{"compound": "YGe2NbO8", "space_group": "I-4, No. 82", "method": "SevenNet-l3i5 (machine-learned potential)", "Voigt–Reuss–Hill shear modulus [GPa]": 64.73, "Young's modulus (Voigt–Reuss–Hill average) [GPa]": 174.1, "elastic stiffness coefficient c11 [GPa]": 334.6, "elastic stiffness coefficient c12 [GPa]": 157.6, "elastic stiffness coefficient c13 [GPa]": 124.0, "elastic stiffness coefficient c33 [GPa]": 238.5}
{"compound": "PbCdTe2", "space_group": "R-3m, No. 166", "system": "+2.4% [0001] uniaxial strain", "method": "DFT-PBEsol", "density of electronic states g(E) within roughly 0.2 eV on either side of the Fermi level [states/eV per atom]": 0.119}